Calculated properties

LAK run on TaRuB (Pmma), crystal structure from r²SCAN, cell edges b, c, a in order of increasing length finished: average Fermi velocity = 3.77 ×10⁵ m/s
LAK run on SrPd4B (Pnma), r2SCAN structure, axes b < a < c finished: average Fermi velocity = 5.36 ×10⁵ m/s
hybrid DFT (HSE06) run on ullmannite-type NiSbSe, DFT-r2SCAN optimised crystal structure finished: average Fermi velocity = 4.76 ×10⁵ m/s
LAK run on La2CuGe6 (Amm2), r2SCAN structure, axes b < a < c finished: average Fermi velocity = 7.09 ×10⁵ m/s